Calculated properties

NiB, (001)-oriented slab, about 9 Å thick, with phosphorus in place of the outermost boron by revPBE → mean density of states in a window of roughly ±0.2 eV centred on EF 0.314 states/eV per atom